Calculated properties

Crystal, Symmetry, Method, B_0 [GPa]
rhombohedral CaLa2SnO6, R3, PBEsol, 106
Y3AuZn2, P-3m1, PBEsol, 77